DFT results

- tetragonal Zn4RbAs3 (P4/mmm), neutral As self-interstitial, 32-atom supercell, referenced to the pure elements: r²SCAN+SOC (remark: doubtful: it includes the strain energy of another functional's geometry) formation enthalpy 1.88 eV
- rhombohedral NaSbSSe (R3m), neutral Se on the Na site, 28-atom supercell, referenced to the pure elements: DFT-PBE (remark: doubtful) formation enthalpy 2.91 eV
- monoclinic BiSbS3 (Cm), neutral S vacancy defect (next to 2 Sb), 30-atom supercell, referenced to the pure elements: DFT (LDA) (remark: doubtful: it includes the strain energy of another functional's geometry) formation enthalpy 1.76 eV
- trigonal Al5Cu (P-3m1), neutral Al vacancy defect (site 2 of 5), Al-rich limit, 48-atom supercell: PET-OMAD-S (machine-learned potential) formation enthalpy 0.69 eV
- HfTaNb2N4 (P3m1), neutral Nb vacancy (site 2 of 2), 32-atom cell, from the pure elements: MACE-MPA-0 (machine-learned potential) formation enthalpy 2.04 eV
- hexagonal GeSiCSn (P63mc), neutral Si on the Sn site, 32-atom supercell, referenced to the pure elements: MS2 (remark: doubtful: it includes the strain energy of another functional's geometry) formation enthalpy 0.11 eV
- hexagonal LiNa2SbO4 (P-6m2), neutral Na on the Li site, (0001) biaxial strain ε = -1% (indexed on the ordered crystal's axes), 32 atoms per cell, elemental reference states: DFT-PBE (remark: doubtful: it includes the strain energy of another functional's geometry) formation enthalpy 0.92 eV
- trigonal ordered Al0.5Ga1.5NP (P3m1), neutral Al on the Ga site (site 1 of 3), in-plane strain: +2.4% biaxial, plane: (0001), cell size: 32 atoms, μi = μi(pure element): DFT-PBEsol formation enthalpy -1.14 eV
- orthorhombic ordered Ta0.75Nb0.25C (Cmmm), neutral C vacancy defect (next to 1 Nb and 5 Ta), 32-atom supercell, referenced to the pure elements: PET-OMAD-S (machine-learned potential) formation enthalpy 0.36 eV
- monoclinic ordered HfS0.5Se0.5Te (Cm), neutral S vacancy defect (site 1 of 2), 24-atom supercell, referenced to the pure elements: PET-MAD-S 1.6 (machine-learned potential) (remark: doubtful: it includes the strain energy of another functional's geometry) formation enthalpy 4.56 eV
- orthorhombic CuAl2 (Pmmm), neutral Al vacancy defect (next to 10 Al and 2 Cu), Al-rich limit, 36-atom supercell: DFT-PBEsol formation enthalpy 0.55 eV
- trigonal CdGeNAs (P3m1), neutral N self-interstitial, 36-atom supercell, referenced to the pure elements: DFT-PBE (remark: doubtful) formation enthalpy 1.48 eV